Calculated properties

Q: What does PBE+D3(BJ) give for WSTe (No. 186)?
A: The volume is 20.3 Å³/atom.

Q: What does r2SCAN+rVV10 give for HfSn3S8 (No. 164)?
A: The volume is 23.0 Å³/atom.

Task: estimate the GGA-PBEsol result for BaCaZrTiO6 (No. 216).
Answer: volume 13.0 Å³/atom

Q: What does GGA-PBE give for HfTiSn2S8 (C2/m)?
A: The volume is 23.3 Å³/atom.

Task: estimate the PET-MAD-S 1.6+D3(BJ) (machine-learned potential) result for Mg2AsI (No. 160).
Answer: volume 30.9 Å³/atom

Q: What does PET-MAD-S 1.6 (machine-learned potential) give for Ir3Pt (No. 194)?
A: The volume is 14.6 Å³/atom.

Task: estimate the GFN1-xTB (tight binding) result for TaSnSi8C10 (No. 6).
Answer: volume 11.7 Å³/atom

Task: estimate the LAK result for ordered BeSe0.25S0.75 (No. 215).
Answer: volume 15.3 Å³/atom